amorphous InGaZnO4 (cooled at 3 K/ps), Zn atom (bonded to 4 O; 2.41 Å from the defect) at interstitial H (charge +1; as a hydroxyl; nearest metals Zn at 2.4 Å, In at 2.6 Å, In at 2.7 Å, Zn at 2.9 Å and Zn at 3.0 Å) by r2SCAN (remark: not checked against measurements; a learned potential made the glass; without the cell's charged background, about 0.2 eV higher per unit of positive charge; with the core hole its sign may differ) -> initial-state Zn 1s core-level shift (CLS) from the mean Zn binding energy in the defect-free film 0.18 eV, initial-state contribution to the Zn 1s binding energy shift, referenced to the same atom with no defect present 0.21 eV
amorphous In-Ga-Zn oxide (In:Ga:Zn = 1:2:1), Zn atom (bonded to 5 O; 3.44 Å from the defect) at an O vacancy (charge 0; the missing O was bonded to 2 Ga and 1 Zn; nearest metals Ga at 1.5 Å, Ga at 1.6 Å, Zn at 2.1 Å, Zn at 3.4 Å and Ga at 3.5 Å) by r2SCAN (remark: not checked against measurements; a learned potential made the glass; with the core hole its sign may differ) -> initial-state Zn 1s core-level shift (CLS) from the mean Zn binding energy in the defect-free film -0.20 eV, initial-state contribution to the Zn 1s binding energy shift, referenced to the same atom with no defect present -0.02 eV
amorphous In-Zn oxide (In:Zn = 1:3), Zn atom (bonded to 4 O; 3.90 Å from the defect) (the lower in shift of 2 such) at an O vacancy holding one H (charge -1; as H on metal; the missing O was bonded to 1 In and 3 Zn; nearest metals Zn at 1.5 Å, Zn at 2.0 Å, Zn at 2.1 Å, In at 2.1 Å and In at 3.5 Å) by r2SCAN (remark: not checked against measurements; a learned potential made the glass; it may ionize in a larger cell; metals trap two of the electrons, and in HSE06 such forms are almost never as stable as charge +1; without the cell's charged background, about 0.2 eV higher per unit of positive charge; with the core hole its sign may differ) -> initial-state Zn 1s core-level shift (CLS) from the mean Zn binding energy in the defect-free film -0.26 eV, initial-state contribution to the Zn 1s binding energy shift, referenced to the same atom with no defect present -0.06 eV
amorphous Ga-Zn oxide (Ga:Zn = 1:5), Zn atom (bonded to 4 O; 2.41 Å from the defect) at interstitial H (charge -1; as a hydroxyl; nearest metals Zn at 2.4 Å, Zn at 2.4 Å, Zn at 2.6 Å, Zn at 2.6 Å and Zn at 3.3 Å) by r2SCAN (remark: not checked against measurements; a learned potential made the glass; it may ionize in a larger cell; metals trap two of the electrons, and in HSE06 such forms are almost never as stable as charge +1; includes a lasting rearrangement of the glass; without the cell's charged background, about 0.2 eV higher per unit of positive charge; with the core hole its sign may differ) -> initial-state Zn 1s core-level shift (CLS) from the mean Zn binding energy in the defect-free film 0.26 eV, initial-state contribution to the Zn 1s binding energy shift, referenced to the same atom with no defect present -0.33 eV